Benchmark for wollastonite (CaSiO3) (P-1)

Lattice thermal conductivity at 300 K. Calculations give 4.6 W/(m K) with r²SCAN and 4.62 W/(m K) with Boltzmann equation in r2SCAN. In the lab it is 2.5 W/(m K) (thermal conductivity, wollastonite), 4.03 W/(m K) (thermal conductivity, wollastonite, polycrystal, 298 K, average over crystal orientations), 4.04 W/(m K) (thermal conductivity, wollastonite, 298 K) and 2.6 W/(m K) (thermal conductivity, wollastonite, ceramic).

Transverse speed of sound. Calculations give 4.18 km/s with r²SCAN. Experiment gives 4.26 km/s (wollastonite).

Longitudinal speed of sound. Calculations give 7.65 km/s with r²SCAN. Measurements give 7.48 km/s (wollastonite).